Computed values

rock-salt MgO, nearest-neighbor B$_{Mg}$–V$_{O}$ pair, Cs-symmetric defect, net charge 0 by HSE06 at r²SCAN's lattice → mean distance from B to 2 O neighbours (for the defect's B) 1.497 Å